Calculated properties

Formula	Space group	Case	Functional	Result
(110) TiVRuSn surface	F-43m	film thickness 6.7 Å	HSE06 hybrid DFT	work function 4.36 eV
(100) Mg$_{3}$Rh$_{2}$Zn$_{4}$ surface	C2/m	film thickness 8.3 Å	r2SCAN+SOC	work function 3.78 eV
Li5CrCl8	Cmmm	neutral Cr-on-Li antisite (site 2 of 2), 28-atom cell, from the pure elements	r2SCAN meta-GGA	formation energy 2.50 eV
Ag$_{2}$CrGaF$_{8}$	Cmmm	-	GGA-PBEsol	bulk modulus 56 GPa